| formula | space group | case | method | result |
|---|---|---|---|---|
| YGaSn | P6̄2m | - | DFT-r2SCAN | D(E) averaged from about 0.2 eV below to about 0.2 eV above E_F 0.372 states/eV per atom |
| In₂V₂O₃S₃ | C2 | - | DFT-PBE | D(E) averaged from about 0.2 eV below to about 0.2 eV above E_F 0.408 states/eV per atom; spin polarization near the Fermi level 85.75 %; maximum local spin moment 1.373 μB |
| SnGe | P3m1 | -3.6% uniaxial strain along [0001], other dimensions held | PBE+rVV10L | D(E) averaged from about 0.2 eV below to about 0.2 eV above E_F 0.114 states/eV per atom |
| PtPdGe₂ | Pmc2₁ | - | DFT-r2SCAN | D(E) averaged from about 0.2 eV below to about 0.2 eV above E_F 0.250 states/eV per atom |